First-principles data

Calculations on Mn2Co3In (P-3m1) with MACE-MPA-0 (machine-learned potential) yield a bulk modulus K of 154 GPa.